Computed values

tetragonal CoNi₄Cu in P4/mmm, tetragonal, (101) surface plane, film thickness 7.2 Å | DFT-PBEsol | net magnetic moment μ: 0.70 μB/atom
orthorhombic VPd₅ in Cmmm, orthorhombic | DFT-r2SCAN | net magnetic moment μ: 0.23 μB/atom
rhombohedral SrMnF₆ in R3̄m, rhombohedral | RS-DDH | net magnetic moment μ: 0.38 μB/atom
orthorhombic ordered NpOI₀.₅Br₀.₅ in Imma, orthorhombic | rMS-RPBEl | net magnetic moment μ: 1.33 μB/atom
trigonal Nd₂CN₂O₂ in P3̄m1, trigonal, (101̄1) surface plane, film thickness 6.2 Å | DFT-PBEsol | net magnetic moment μ: 0.86 μB/atom
trigonal CsYMnBr₆ in P312, trigonal | r2SCAN+rVV10 | net magnetic moment μ: 0.56 μB/atom
tetragonal TiVAl₂ in P4/mmm, tetragonal, (110) surface plane, film thickness 3.8 Å | DFT-PBEsol | net magnetic moment μ: 0.17 μB/atom
tetragonal Fe₂Co₃Pt₅ in P4/mmm, tetragonal, (110) surface plane, film thickness 5.7 Å | DFT-r2SCAN | net magnetic moment μ: 1.53 μB/atom
Hf2CrSi2 in P4/mbm, (100) surface, 12.8 Å film | DFT-HSE06 | net magnetic moment μ: 0.56 μB/atom
orthorhombic CaMnRuP₂ in F222, orthorhombic | DFT-r2SCAN | net magnetic moment μ: 0.30 μB/atom
trigonal CoNi₃Cu₂ in P3̄m1, trigonal, (0001) surface plane, film thickness 6.1 Å | DFT-HSE06 (remark: doubtful) | net magnetic moment μ: 0.64 μB/atom
monoclinic LiFeAl₂O₆ in C2/m, monoclinic, (010) surface plane, film thickness 16.8 Å | DFT-HSE06 (remark: not the ground state) | net magnetic moment μ: 0.30 μB/atom
orthorhombic CrIr₅ in Amm2, orthorhombic, (110) surface plane, film thickness 3.4 Å | DFT-PBEsol | net magnetic moment μ: 0.15 μB/atom
Co2CuAl3 in P4/mmm, (101) surface, 5.4 Å film | DFT-HSE06 (remark: doubtful: the cells may be in different spin or electronic states, so their differences needn't come from the stated change) | net magnetic moment μ: 0.42 μB/atom
orthorhombic Co₃PdNi in Cmcm, orthorhombic, (010) surface plane, film thickness 11.2 Å | r2SCAN+rVV10 | net magnetic moment μ: 1.33 μB/atom
rhombohedral LaRuCo₂ in R3m, rhombohedral, (112̄0) surface plane, film thickness 4.1 Å | DFT-PBEsol | net magnetic moment μ: 0.84 μB/atom
CuSn3O4 in I4mm | r2SCAN+D3(BJ) | net magnetic moment μ: 0.12 μB/atom
rhombohedral Ru₂Ni₃Cu₂ in R3m, rhombohedral, (112̄0) surface plane, film thickness 3.9 Å | DFT-r2SCAN | net magnetic moment μ: 0.45 μB/atom
NaFeH3 in P63/mmc, (11-20) surface, 7.5 Å film | DFT-PBEsol | net magnetic moment μ: 0.34 μB/atom
Co2PtPd in P4/mmm, (110) surface, 3.7 Å film | DFT-PBEsol | net magnetic moment μ: 1.22 μB/atom
tetragonal Tl₂MnSiSe₄ in I4̄2m, tetragonal | DFT-r2SCAN (remark: not the ground state) | net magnetic moment μ: 0.62 μB/atom
rhombohedral ZnMoF₆ in R3̄, rhombohedral, (112̄0) surface plane, film thickness 13.0 Å | DFT-r2SCAN | net magnetic moment μ: 0.25 μB/atom
tetragonal nickel oxide (NiO) in I4/mmm, tetragonal | rev-vdW-DF2 | net magnetic moment μ: 0.75 μB/atom
triclinic Co₄Pd₃Pt₃Ni₂ in P1, triclinic | DFT-HSE06 | net magnetic moment μ: 1.04 μB/atom